- NaBiTe2 [R3m]: GGA-PBEsol hole effective mass mh* harmonically averaged over directions 0.598 m₀, isotropic shear modulus μ (Hill approximation) 12.78 GPa, Young's modulus (Voigt–Reuss–Hill average) 33.56 GPa, elastic stiffness c11 53.56 GPa, elastic stiffness c12 19.87 GPa
- InGa2TeSe2 [P3m1], +2.4% biaxial strain in the (0001) plane: HSE06+D3(BJ) calculated energy gap 0.46 eV
- In5GaAs3Bi3 [P3m1]: r²SCAN volumetric mass density 6.401 g/cm^3, mean distance to the closest neighbouring atom 2.706 Å, lattice parameter a 4.492 Å, unit-cell parameter c 22.20 Å, average of the 4 shortest interatomic distances from the Bi site 2.860 Å
- wurtzite MgTe: AM05 total (electronic + ionic) dielectric constant 7.9 [experiment: static permittivity 6.1 (β, wurtzite)]